{"compound": "non-crystalline InGaZnO4 formed by cooling at 270 kelvin per picosecond", "system": "O atom (bonded to 3 In and 2 Ga; to 3 In and 1 Ga without the defect; 2.82 Å from the defect) at an O vacancy (charge +2; the missing O was bonded to 3 In and 1 Ga; nearest metals In at 2.2 Å, In at 2.3 Å, Ga at 2.3 Å, In at 2.7 Å and In at 3.4 Å)", "method": "LAK on r2SCAN geometries", "remark": "such values missed their lab check; a learned potential made the glass; the structure isn't a minimum in HSE06", "nuclear quadrupole coupling constant C_Q of ¹⁷O [MHz]": 2.99}